Calculated properties

Ga2AlBP4 in I-42m, #121 / r2SCAN / V/N 17.9 Å³ per atom